Calculated properties

Crystal & Space group & Case & Theory & Remark & Result \\
\hline
α-Al2O3 & R-3c & point defect Os_Al, charge +3, spin 1, about C1 symmetry, nucleus: O with 1 Os at 1.90 Å and 3 Al at 1.91 to 2.10 Å, 1.9 Å from the atom with the most spin & r2SCAN on HSE06 geometries & in a test radical the isotropic part was over 25% off the all-electron value & isotropic hyperfine interaction with the oxygen-17 nucleus -12.4 MHz; anisotropic ¹⁷O hyperfine coupling constant b (A∥ = a + 2b) 7.45 MHz \\
monoclinic HfO2 & - & (C_O + Mg_Hf) complex, charge +1, spin 1/2, on the O site with 3 Hf at a mean 2.08 Å, about C1 symmetry, nucleus: O with 1 C at 1.43 Å, 2 Hf at 2.19 to 2.21 Å and 1 Mg at 2.46 Å, 1.43 Å from the atom with the most spin & HSE06 & - & isotropic hyperfine interaction with the oxygen-17 nucleus -12.6 MHz; anisotropic ¹⁷O hyperfine coupling constant b (A∥ = a + 2b) -17.2 MHz; ¹⁷O quadrupolar coupling constant CQ -7.30 MHz; EFG asymmetry parameter η 0.40; integrated spin magnetization in the atom's Voronoi volume 0.097 electrons; s-orbital spin population in the atom's PAW sphere 0.002 electrons \\
monoclinic ZrO2 & P21/c & Zn on Zr's site, charge -1, spin 1/2, about C1 symmetry, nucleus: O with 3 Zr at 2.15 to 2.24 Å and 1 Zn at 2.34 Å, 2.61 Å from the atom with the most spin & DD-PBE0 on HSE06 geometries & this charge is never the stable one & isotropic hyperfine interaction with the oxygen-17 nucleus -7.37 MHz; anisotropic ¹⁷O hyperfine coupling constant b (A∥ = a + 2b) -7.27 MHz; ¹⁷O quadrupolar coupling constant CQ -1.01 MHz; integrated spin magnetization in the atom's Voronoi volume 0.041 electrons \\